formula & space group & system & method & remark & result & experiment \\
\hline
Ni$_3$Th & Immm, No. 71 & - & r²SCAN+rVV10 & the magnetic order is undecided & net magnetization 0.08 μB per atom & - \\
Na7Be8MnSiO4(AsO4)7 & P1 & - & r²SCAN & - & formation energy from the elements -2.15 eV atom⁻¹ & - \\
Sn$_{27}$TiO$_{42}$ & R3, No. 146 & - & HSE06 & - & bandgap calculated with spin–orbit coupling (SOC) 2.95 eV & - \\
1T-GeS2 & P-3m1 & - & optB86b-vdW & - & theoretical density 3.82 g/cm³; decomposition energy ΔE$_d$ (compound minus competing phases) 80 meV/atom & GeS2 (orthorhombic, Fdd2): density = 3.01 g/cm³ \\
Pd2Ta5Mo2N6 & R3m & no spin & r²SCAN+rVV10 & - & average volume per atom 11.6 Å³ per atom & - \\
TaZr$_5$C$_6$ & P$\bar{3}$m1, No. 164 & - & r²SCAN & - & formation energy from the elements -0.96 eV atom⁻¹ & - \\
SnCd$_{30}$Se$_{22}$S$_{10}$ & Cm, No. 8 & - & HSE06 & - & calculated bandgap energy 1.38 eV & - \\
La3Si2O & C2/c & (110) surface & r²SCAN & - & E$_{ad}$ (intact H$_2$, r2SCAN) -0.14 eV & - \\